DFT results

LiMnB2O5 (P21/c), neutral O vacancy by r2SCAN+U -> vacancy-induced change in total magnetic moment 0.00 μB
InY$_{3}$O$_{6}$ (R$\bar{3}$, No. 148), neutral O monovacancy (V$_\text{O}$) by r²SCAN -> vacancy-induced change in total magnetic moment 0.00 μB
Fe2TeO6 (P42/mnm), neutral O vacancy by r²SCAN -> vacancy-induced change in total magnetic moment 0.00 μB
CoZn$_{2}$TeO$_{6}$ (C2/c, No. 15), neutral O monovacancy (V$_\text{O}$) by r2SCAN+U -> vacancy-induced change in total magnetic moment 0.00 μB
SnTi$_{3}$Y$_{4}$O$_{14}$ (R$\bar{3}$m, No. 166), neutral O monovacancy (V$_\text{O}$) by r²SCAN -> vacancy-induced change in total magnetic moment 0.00 μB
KGe2N3 (Cmc21), neutral N vacancy by r²SCAN -> vacancy-induced change in total magnetic moment 1 μB
Sb4AsTe7 (P-3m1), neutral Te vacancy by r2SCAN+rVV10 -> vacancy-induced change in total magnetic moment 0.00 μB
CdAg$_{2}$SiTe$_{4}$ (I$\bar{4}$, No. 82), neutral Si monovacancy (V$_\text{Si}$) by r2SCAN+rVV10 -> vacancy-induced change in total magnetic moment 0.00 μB
Ni5HfO4(BO3)2 (Pbam), neutral O vacancy by r2SCAN+U -> vacancy-induced change in total magnetic moment 0.00 μB
Cu$_{3}$CaS$_{3}$ (R$\bar{3}$, No. 148), neutral Cu monovacancy (V$_\text{Cu}$) by r²SCAN -> vacancy-induced change in total magnetic moment 0.00 μB
Ag2CuAsSe4 (I-42m), neutral Ag vacancy by r2SCAN+rVV10 -> vacancy-induced change in total magnetic moment 0.00 μB
Bi$_{2}$Pb$_{4}$Se$_{7}$ (R$\bar{3}$m, No. 166), neutral Se monovacancy (V$_\text{Se}$) by r²SCAN -> vacancy-induced change in total magnetic moment 0.00 μB